Simulation summary

Q: What does r2SCAN+rVV10 give for H2S adsorbed on 4H-SiC(0001) with monolayer OH termination of the top Si atoms (coverage 1.02 per nm², intact) (remark: an idealized termination)?
A: The surface deformation energy is 0.05 eV, the deformation energy of the adsorbate is 0.00 eV, the interaction energy (E_int) of the distorted fragments, adsorbate and surface is -0.28 eV, the E_ads,nl (nonlocal dispersion part of the adsorption energy) is -0.12 eV, the ZPE change on adsorption is 0.05 eV and the maximum harmonic frequency of the adsorbate is 2695 cm⁻¹.

Q: What does r2SCAN+rVV10 give for HNMe2 adsorbed on bare CoSi2(111), ending in a Si-Co-Si trilayer (coverage 0.91 per nm², intact)?
A: The surface deformation energy is 0.06 eV, the deformation energy of the adsorbate is 0.07 eV, the interaction energy (E_int) of the distorted fragments, adsorbate and surface is -1.66 eV and the E_ads,nl (nonlocal dispersion part of the adsorption energy) is -0.32 eV.

Q: What does r2SCAN+rVV10 give for SiH2Cl2 adsorbed on bare Ti-terminated TiN(111) (coverage 1.08 per nm², intact) (remark: the slab's magnetism is unchecked; the slab's magnetism is probably much exaggerated; at best metastable, as a reacted form is lower in r2SCAN+rVV10)?
A: The surface deformation energy is 0.05 eV, the deformation energy of the adsorbate is 2.59 eV, the interaction energy (E_int) of the distorted fragments, adsorbate and surface is -5.81 eV, the E_ads,nl (nonlocal dispersion part of the adsorption energy) is -0.37 eV, the ZPE change on adsorption is -0.07 eV and the maximum harmonic frequency of the adsorbate is 1444 cm⁻¹.

Task: estimate the r2SCAN+rVV10 result for trisilylamine adsorbed on hydroxylated monoclinic ZrO2(-111), with 4.5 bridging OH per nm² (coverage 0.75 per nm², intact).
Answer: surface deformation energy 1.02 eV, deformation energy of the adsorbate 2.50 eV, interaction energy (E_int) of the distorted fragments, adsorbate and surface -4.97 eV and E_ads,nl (nonlocal dispersion part of the adsorption energy) -0.59 eV

Task: estimate the r2SCAN+rVV10 result for EtOH adsorbed on Si(111), with one Cl on each top Si atom (coverage 0.87 per nm², intact).
Answer: surface deformation energy 0.00 eV, deformation energy of the adsorbate 0.00 eV, interaction energy (E_int) of the distorted fragments, adsorbate and surface -0.24 eV and E_ads,nl (nonlocal dispersion part of the adsorption energy) -0.15 eV

Q: What does r2SCAN+rVV10 give for Cr(CO)6 adsorbed on bare α-Al2O3(0001) (coverage 0.73 per nm², intact)?
A: The surface deformation energy is 0.16 eV, the deformation energy of the adsorbate is 0.04 eV, the interaction energy (E_int) of the distorted fragments, adsorbate and surface is -1.50 eV and the E_ads,nl (nonlocal dispersion part of the adsorption energy) is -0.43 eV.

Q: What does r2SCAN+rVV10 give for cyclohexene adsorbed on α-cristobalite SiO2(101) with 4.9 single silanols per nm² (coverage 0.61 per nm², intact)?
A: The surface deformation energy is 0.08 eV, the deformation energy of the adsorbate is 0.00 eV, the interaction energy (E_int) of the distorted fragments, adsorbate and surface is -0.69 eV and the E_ads,nl (nonlocal dispersion part of the adsorption energy) is -0.29 eV.

Task: estimate the r2SCAN+rVV10 result for hydroxylated wurtzite ZnO(0001) (5.6 bridging OH per nm²) with adsorbed CH4 (coverage 0.92 per nm², intact) (remark: the slab has an unscreened polarization field).
Answer: surface deformation energy 0.00 eV, deformation energy of the adsorbate 0.00 eV, interaction energy (E_int) of the distorted fragments, adsorbate and surface -0.24 eV, E_ads,nl (nonlocal dispersion part of the adsorption energy) -0.14 eV, ZPE change on adsorption 0.03 eV and maximum harmonic frequency of the adsorbate 3125 cm⁻¹

Q: What does r2SCAN+rVV10 give for SiMe2(NMe2)2 adsorbed on fluorinated monoclinic HfO2(-111), with 18.3 F per nm² (coverage 0.76 per nm², intact) (remark: the surface is metastable, as it has a lower form; a bond of the surface opens)?
A: The surface deformation energy is 2.47 eV, the deformation energy of the adsorbate is 0.76 eV, the interaction energy (E_int) of the distorted fragments, adsorbate and surface is -5.05 eV and the E_ads,nl (nonlocal dispersion part of the adsorption energy) is -0.37 eV.

Q: What does r2SCAN+rVV10 give for H2S/β-Si3N4(0001) with 6.0 F nm⁻² and 6.0 NH nm⁻² (coverage 0.67 per nm², intact)?
A: The surface deformation energy is 0.02 eV, the deformation energy of the adsorbate is 0.00 eV, the interaction energy (E_int) of the distorted fragments, adsorbate and surface is -0.32 eV, the E_ads,nl (nonlocal dispersion part of the adsorption energy) is -0.14 eV, the ZPE change on adsorption is 0.05 eV and the maximum harmonic frequency of the adsorbate is 2708 cm⁻¹.

Q: What does r2SCAN+rVV10 give for adsorbed TiBr4 on clean RuAl(110) (coverage 1.00 per nm², intact) (remark: partly dissociated, with a bond stretched by over 18%; at best metastable, as a reacted form is lower in r2SCAN+rVV10)?
A: The surface deformation energy is 0.26 eV, the deformation energy of the adsorbate is 3.82 eV, the interaction energy (E_int) of the distorted fragments, adsorbate and surface is -7.98 eV, the E_ads,nl (nonlocal dispersion part of the adsorption energy) is -0.81 eV, the ZPE change on adsorption is 0.00 eV and the maximum harmonic frequency of the adsorbate is 342 cm⁻¹.

Q: What does r2SCAN+rVV10 give for (2,4-dimethylpentadienyl)(ethylcyclopentadienyl)ruthenium adsorbed on bare RuO2(110) (coverage 0.85 per nm², intact) (remark: the slab's magnetism is unchecked; the slab's magnetism is probably much exaggerated)?
A: The surface deformation energy is 0.25 eV, the deformation energy of the adsorbate is 1.39 eV, the interaction energy (E_int) of the distorted fragments, adsorbate and surface is -3.58 eV and the E_ads,nl (nonlocal dispersion part of the adsorption energy) is -0.92 eV.

Q: What does r2SCAN+rVV10 give for NO adsorbate on dimerized Si0.5Ge0.5(100), 2×1 reconstruction, every dimer atom carrying exactly one H (coverage 0.82 per nm², intact) (remark: one random arrangement of the alloy; at best metastable, as a reacted form is lower in r2SCAN+rVV10)?
A: The surface deformation energy is 0.00 eV, the deformation energy of the adsorbate is 0.00 eV, the interaction energy (E_int) of the distorted fragments, adsorbate and surface is -0.23 eV, the E_ads,nl (nonlocal dispersion part of the adsorption energy) is -0.13 eV, the ZPE change on adsorption is 0.02 eV and the maximum harmonic frequency of the adsorbate is 1849 cm⁻¹.

Task: estimate the r2SCAN+rVV10 result for adsorbed PH3 on clean MgO(100) (coverage 0.71 per nm², intact).
Answer: surface deformation energy 0.02 eV, deformation energy of the adsorbate 0.01 eV, interaction energy (E_int) of the distorted fragments, adsorbate and surface -0.37 eV, E_ads,nl (nonlocal dispersion part of the adsorption energy) -0.13 eV, ZPE change on adsorption 0.05 eV and maximum harmonic frequency of the adsorbate 2413 cm⁻¹

Task: estimate the r2SCAN+rVV10 result for AlMe3 adsorbed on bare Ni(111) (coverage 1.20 per nm², intact) (remark: at best metastable, as a reacted form is lower in r2SCAN+rVV10).
Answer: surface deformation energy 0.26 eV, deformation energy of the adsorbate 2.36 eV, interaction energy (E_int) of the distorted fragments, adsorbate and surface -4.31 eV and E_ads,nl (nonlocal dispersion part of the adsorption energy) -0.55 eV

Task: estimate the r2SCAN+rVV10 result for SiMe3(NEt2) adsorbed on Ru(0001), with a full layer of H in fcc hollows (coverage 0.99 per nm², intact) (remark: at best metastable, as a reacted form is lower in r2SCAN+rVV10).
Answer: surface deformation energy 0.01 eV, deformation energy of the adsorbate 0.04 eV, interaction energy (E_int) of the distorted fragments, adsorbate and surface -0.77 eV and E_ads,nl (nonlocal dispersion part of the adsorption energy) -0.61 eV

Q: What does r2SCAN+rVV10 give for MoF6 adsorbed on Ir(111)-(2×2)-O with 0.25 ML O in fcc hollows (coverage 0.98 per nm², intact) (remark: partly dissociated, with a bond stretched by over 18%; a bond of the surface opens)?
A: The surface deformation energy is 1.99 eV, the deformation energy of the adsorbate is 5.21 eV, the interaction energy (E_int) of the distorted fragments, adsorbate and surface is -8.49 eV and the E_ads,nl (nonlocal dispersion part of the adsorption energy) is -0.47 eV.

Task: estimate the r2SCAN+rVV10 result for (CH3)2AlCl adsorbed on unterminated InAs(110) (coverage 0.64 per nm², intact).
Answer: surface deformation energy 0.28 eV, deformation energy of the adsorbate 0.71 eV, interaction energy (E_int) of the distorted fragments, adsorbate and surface -2.63 eV and E_ads,nl (nonlocal dispersion part of the adsorption energy) -0.34 eV

Q: What does r2SCAN+rVV10 give for AlMe3 adsorbed on bare GaP(110) (coverage 0.80 per nm², intact)?
A: The surface deformation energy is 0.61 eV, the deformation energy of the adsorbate is 2.48 eV, the interaction energy (E_int) of the distorted fragments, adsorbate and surface is -4.51 eV and the E_ads,nl (nonlocal dispersion part of the adsorption energy) is -0.36 eV.

Q: What does r2SCAN+rVV10 give for SiMe2(NMe2)2 adsorbed on bare C54-TiSi2(001) (coverage 0.64 per nm², intact) (remark: the thin slab distorts; the surface is metastable, as it has a lower form)?
A: The surface deformation energy is 0.20 eV, the deformation energy of the adsorbate is 0.52 eV, the interaction energy (E_int) of the distorted fragments, adsorbate and surface is -2.00 eV and the E_ads,nl (nonlocal dispersion part of the adsorption energy) is -0.68 eV.

Task: estimate the r2SCAN+rVV10 result for O3 on the rutile TiO2 (110) surface, bare (coverage 0.87 per nm², intact) (remark: the gap nearly closes, so it's sensitive to the cell and method).
Answer: surface deformation energy 0.17 eV, deformation energy of the adsorbate 0.04 eV, interaction energy (E_int) of the distorted fragments, adsorbate and surface -1.11 eV, E_ads,nl (nonlocal dispersion part of the adsorption energy) -0.25 eV, ZPE change on adsorption 0.05 eV and maximum harmonic frequency of the adsorbate 1118 cm⁻¹

Q: What does r2SCAN+rVV10 give for HCOOH adsorbed on H-terminated Ge(100)-(2×1) with one H per dimer atom (coverage 0.78 per nm², intact)?
A: The surface deformation energy is 0.01 eV, the deformation energy of the adsorbate is 0.01 eV, the interaction energy (E_int) of the distorted fragments, adsorbate and surface is -0.36 eV, the E_ads,nl (nonlocal dispersion part of the adsorption energy) is -0.17 eV, the ZPE change on adsorption is 0.02 eV and the maximum harmonic frequency of the adsorbate is 3505 cm⁻¹.

Q: What does r2SCAN+rVV10 give for HCHO on clean Co(0001) (coverage 1.19 per nm², intact)?
A: The surface deformation energy is 0.15 eV, the deformation energy of the adsorbate is 1.32 eV, the interaction energy (E_int) of the distorted fragments, adsorbate and surface is -2.83 eV, the E_ads,nl (nonlocal dispersion part of the adsorption energy) is -0.24 eV, the ZPE change on adsorption is 0.08 eV and the maximum harmonic frequency of the adsorbate is 3145 cm⁻¹.

Q: What does r2SCAN+rVV10 give for TaF5 on clean Mo(110) (coverage 0.89 per nm², intact) (remark: partly dissociated, with a bond stretched by over 18%)?
A: The surface deformation energy is 0.27 eV, the deformation energy of the adsorbate is 4.13 eV, the interaction energy (E_int) of the distorted fragments, adsorbate and surface is -6.61 eV, the E_ads,nl (nonlocal dispersion part of the adsorption energy) is -0.53 eV, the ZPE change on adsorption is 0.00 eV and the maximum harmonic frequency of the adsorbate is 651 cm⁻¹.

Q: What does r2SCAN+rVV10 give for AlCl3 on θ-TaN(0001) with a full NH layer in place of the next N layer (coverage 1.12 per nm², intact) (remark: an idealized termination; a bond of the surface opens)?
A: The surface deformation energy is 1.50 eV, the deformation energy of the adsorbate is 1.48 eV, the interaction energy (E_int) of the distorted fragments, adsorbate and surface is -5.04 eV, the E_ads,nl (nonlocal dispersion part of the adsorption energy) is -0.48 eV, the ZPE change on adsorption is 0.03 eV and the maximum harmonic frequency of the adsorbate is 461 cm⁻¹.

Task: estimate the r2SCAN+rVV10 result for CF2 adsorbed on monolayer MoS2 (freestanding) (coverage 0.72 per nm², intact).
Answer: surface deformation energy 0.00 eV, deformation energy of the adsorbate 0.00 eV, interaction energy (E_int) of the distorted fragments, adsorbate and surface -0.18 eV, E_ads,nl (nonlocal dispersion part of the adsorption energy) -0.12 eV, ZPE change on adsorption 0.02 eV and maximum harmonic frequency of the adsorbate 1191 cm⁻¹

Task: estimate the r2SCAN+rVV10 result for EtCOOH adsorbed on bare β-Mo2N(001) (coverage 0.69 per nm², intact) (remark: the surface is metastable, as it has a lower form).
Answer: surface deformation energy 0.32 eV, deformation energy of the adsorbate 3.52 eV, interaction energy (E_int) of the distorted fragments, adsorbate and surface -5.80 eV and E_ads,nl (nonlocal dispersion part of the adsorption energy) -0.49 eV

Q: What does r2SCAN+rVV10 give for C2H6 on clean Rh(111) (coverage 1.01 per nm², intact)?
A: The surface deformation energy is 0.00 eV, the deformation energy of the adsorbate is 0.02 eV, the interaction energy (E_int) of the distorted fragments, adsorbate and surface is -0.42 eV and the E_ads,nl (nonlocal dispersion part of the adsorption energy) is -0.25 eV.

Task: estimate the r2SCAN+rVV10 result for MeOH adsorbed on GaN(0001), with OH on three in four of the top Ga atoms and H2O on the rest (coverage 0.95 per nm², intact) (remark: the slab has an unscreened polarization field; the surface is metastable, as it has a lower form).
Answer: surface deformation energy 0.33 eV, deformation energy of the adsorbate 0.06 eV, interaction energy (E_int) of the distorted fragments, adsorbate and surface -1.19 eV, E_ads,nl (nonlocal dispersion part of the adsorption energy) -0.15 eV, ZPE change on adsorption 0.05 eV and maximum harmonic frequency of the adsorbate 3108 cm⁻¹